Simulation summary

crystal; space group; method; remark; m_e* [m_0]
Cs3PS3; R3m; r2SCAN; doubtful; 0.69
Hf2ZrSeS5; Cm; vdW-DF2; -; 0.59
Sr3SnSe4; Cmmm; r2SCAN; -; 0.31
CsKNaSb; P-3m1; PBEsol; -; 0.14
BiNbO4; Cmc21; AM05; -; 0.85
Pb2SeS; C2/m; r2SCAN; doubtful; 0.16
YAuO2; R-3m; r2SCAN; -; 0.42
Te3SeO8; C2; r2SCAN+D3(BJ)-ATM; -; 1.09